{"formula": "2H-AgCoO2", "sg": "P63/mmc", "case": "neutral Co vacancy, 32-atom cell, from the pure elements", "xc": "PBEsol", "defect formation enthalpy ΔH_f [eV]": 3.76}
{"formula": "hexagonal In", "sg": "P6₃/mmc, #194", "xc": "PBE", "density of states within about 0.2 eV of the Fermi energy [states/eV per atom]": 0.471, "Fermi velocity averaged over the Fermi surface [10⁵ m/s]": 13.54}
{"formula": "monoclinic MoW₂Si₄Ge₂(001) surface", "sg": "C2, #5", "case": "slab thickness = 20.1 Å", "xc": "HSEsol", "theoretical energy gap [eV]": 0.00}
{"formula": "Zn4TeSe3", "sg": "P-43m", "xc": "rev-vdW-DF2", "remark": "doubtful: it includes the strain energy of another functional's geometry", "E_f [eV atom⁻¹]": -0.60}
{"formula": "orthorhombic VTiHfN₃", "sg": "Imm2, #44", "xc": "optB88-vdW", "remark": "doubtful: it includes the strain energy of another functional's geometry", "E_f [eV atom⁻¹]": -1.88}
{"formula": "triclinic Zr₆HfC₂N₅", "sg": "P1, #1", "xc": "PBE", "density of states within about 0.4 eV of the Fermi energy [states/eV per atom]": 0.289}
{"formula": "tetragonal AlIn₂SbAs₂", "sg": "I4̄m2, #119", "case": "with -3% equibiaxial strain parallel to (001) in the ordered crystal's frame", "xc": "HSE06", "theoretical largest E_g near the Fermi energy [eV]": 0.708, "theoretical E_gap (HOMO-LUMO) [eV]": 0.708}
{"formula": "trigonal AlGaInN₃(112̄0) surface", "sg": "P3m1, #156", "case": "slab thickness = 6.6 Å", "xc": "PBE", "surface formation energy [J m⁻²]": 1.40}
{"formula": "SnCu", "case": "(10-10) film, about 11 Å thick, with Bi for the outermost Sn", "xc": "RPBE", "remark": "doubtful", "density of states within about 0.2 eV of the Fermi energy [states/eV per atom]": 0.396}
{"formula": "Al4AsP3", "sg": "P-43m", "xc": "PBE", "hole conductivity effective mass (directional harmonic mean) [m_e]": 0.319}
{"formula": "orthorhombic SnSi₂Ge₃(010) surface", "sg": "Imm2, #44", "case": "18.2 Å layer with hydrogen surface passivation", "xc": "PBEsol", "ionization potential (IP) [eV]": 4.14}
{"formula": "hexagonal MoTiN₂(112̄0) surface", "sg": "P6₃/mmc, #194", "case": "slab thickness = 4.3 Å", "xc": "r²SCAN", "remark": "doubtful: it includes the strain energy of another functional's geometry", "surface formation energy [J m⁻²]": 2.60}
{"formula": "HfTi3O8", "sg": "C222", "xc": "PBEsol", "E_f [eV atom⁻¹]": -3.27}
{"formula": "4H-Ge", "sg": "P6₃/mmc, #194", "case": "In_Ge (site 2 of 2), doped with 3.12% indium", "xc": "PBE", "a [Å]": 4.085, "c [Å]": 13.45, "average bond length at the dopant site (4 nearest neighbors) [Å]": 2.601, "lattice volume change on a per-atom basis [%]": 1.411}
{"formula": "hexagonal SnSSe", "sg": "P6₃mc, #186", "case": "sheet, 4 monolayers", "xc": "MS2", "remark": "doubtful", "ionization potential (IP) [eV]": 6.56}
{"formula": "rhombohedral ordered InP₀.₅Sb₀.₅", "sg": "R3m, #160", "case": "Sn_Sb, 1/7 substitution", "xc": "r²SCAN", "ΔE_sub [eV]": 0.93}